Calculated properties

Si(110) surface with its remaining dangling bonds terminated by H, reaction SiH2Cl* + H* → SiH2* + HCl(g) (elimination from an adsorbed fragment; the group's Cl leaves with the other site's H, and its Si atom bonds to that site) at two bonded surface atoms (Si-SiH2Cl and Si-H), 1.25 nm² surface cell by ωB97M-V//r²SCAN+rVV10 (remark: not checked against measurements; a lower path may exist) → activation barrier 3.22 eV, ΔE‡_rev (adsorbed products) 0.75 eV
amorphous SiO2 with 4.1 OH per nm², carrying the product of O-H* + Ru(tmm)(CO)3 → O-Ru(CO)3(tmm·H)*, reaction Ru(CO)3(tmm·H)* + H2 → RuH(CO)3(tmm·H)* + H* (with that H on an atom that held the fragment), 1.45 nm² cell by ωB97M-V//r²SCAN+rVV10 (remark: not checked against measurements; one patch of a glass that a learned potential made; the slab has a lower form) → activation energy from the adsorbed state 1.32 eV, ΔE_TS (vs. separated reactants) 1.21 eV